{"compound": "NaPrSnSe3 (sodium praseodymium tin selenide)", "space_group": "P3m1", "method": "r²SCAN+rVV10", "remark": "4f levels left out", "computed band-gap energy [eV]": 1.30}
{"compound": "CsMgH3 (cesium magnesium hydride)", "space_group": "Pnma", "method": "DFT-r2SCAN", "computed band-gap energy [eV]": 3.99}
{"compound": "ordered In1.5Al0.5F3", "space_group": "R-3", "method": "DFT-HSE06", "computed band-gap energy [eV]": 2.90}
{"compound": "NiPtO3 (nickel platinum oxide)", "space_group": "R3c", "method": "DFT-HSE06", "computed band-gap energy [eV]": 2.54}
{"compound": "BaPdF4", "space_group": "P4/mbm", "method": "DFT-HSE06", "computed band-gap energy [eV]": 3.71}
{"compound": "GaGeSe", "space_group": "R-3m", "method": "an optimally tuned hybrid with spin-orbit coupling", "computed band-gap energy [eV]": 1.14}
{"compound": "Zr3WN6 (zirconium tungsten nitride)", "space_group": "Cmc21", "method": "DFT-r2SCAN", "computed band-gap energy [eV]": 1.98}
{"compound": "KTaMoO6 (potassium tantalum molybdenum oxide)", "space_group": "P3", "method": "DFT-r2SCAN", "computed band-gap energy [eV]": 3.60}
{"compound": "Ca4CoHf5Ti5TaO28", "space_group": "P1", "method": "DFT-HSE06", "computed band-gap energy [eV]": 4.31}
{"compound": "chalcopyrite CuBSe2", "space_group": "I-42d", "method": "HSEsol", "computed band-gap energy [eV]": 2.26}
{"compound": "Li5Ag2CuMg4Ge4Te16", "space_group": "P-4", "method": "DFT-HSE06", "computed band-gap energy [eV]": 1.56}
{"compound": "β-GeBr4", "method": "r²SCAN+rVV10", "computed band-gap energy [eV]": 3.36}